compound; symmetry; system; functional; result
TaW2S6; Cm; neutral S vacancy (site 4 of 6), 27-atom cell; HSE06+D3(BJ); density of states within about 0.4 eV of the Fermi level 0.243 states/eV per atom
strontium oxide (SrO₂); #15; (010) slab, film thickness 5.7 Å; SevenNet-0 (machine-learned potential); surface energy 0.91 J/m2